DFT results

Compound & Symmetry & Theory & Result \\
\hline
Mg2CoH5 & #129 & r2SCAN & bulk over shear modulus 1.27; longitudinal sound speed 7.32 km/s; transverse sound speed 4.53 km/s; mean sound speed 5.00 km/s; Debye temperature 745 K; minimum lattice thermal conductivity 2.3 W/(m K) \\
CaAu2GaAl & #129 & r2SCAN & states at Fermi level with spin-orbit coupling 0.40 per eV per atom \\
NbPt6Al & #123 & r2SCAN & states at Fermi level with spin-orbit coupling 0.19 per eV per atom; cohesive energy with spin-orbit coupling 5.81 eV/atom \\
Lu2W3O12 & #15 & r2SCAN & gap slope with pressure 8.2 meV/GPa; calculated gap slope with log volume -0.70 eV; calculated least direct gap slope with log volume -0.54 eV; hydrostatic bulk modulus 85.9 GPa \\